{"formula": "HfZrO4", "sg": "Cmmm", "xc": "HSE06@PBE", "calculated smallest direct gap [eV]": 5.668}
{"formula": "Mn2NH", "sg": "R-3m, #166", "case": "neutral N vacancy, 28-atom cell, from the pure elements", "xc": "PET-OMat-S (machine-learned potential)", "formation energy E_f [eV]": 0.37}
{"formula": "Mg2AsI", "sg": "R3m, #160", "case": "(11-20) slab, 6.7 Å film", "xc": "DFT-PBE", "specific surface energy [J m-2]": 0.31}
{"formula": "niobium arsenide (NbAs)", "sg": "I4_1md, #109", "case": "(100) slab, 5.2 Å film", "xc": "HSE03", "remark": "doubtful: the k-mesh, or the interpolation on it, may be too coarse", "workfunction [eV]": 4.54}